Task: estimate the r²SCAN+rVV10 result for face-centered cubic Au (110) on top of tetragonal Ag₄SiO₄ (111) (remark: this method failed a lab check: work of separation).
Answer: ideal work of separation (W_sep) 1.44 J m⁻²

Task: estimate the r²SCAN+rVV10 result for B1 ThSe (100) on top of fcc Cu (111), lattice match 3.
Answer: ideal work of separation (W_sep) 1.67 J m⁻², shortest interatomic distance across the interface 2.59 Å and contact potential -2.02 eV

Task: estimate the r²SCAN+rVV10 result for cubic LuS (100) on top of body-centered cubic W (110).
Answer: ideal work of separation (W_sep) 2.39 J m⁻², shortest interatomic distance across the interface 2.68 Å and contact potential -2.53 eV

Task: estimate the r²SCAN+rVV10 result for body-centered cubic V (110) on top of rhombohedral InSe (0001) (remark: this method failed a lab check: work of separation).
Answer: ideal work of separation (W_sep) 2.08 J m⁻²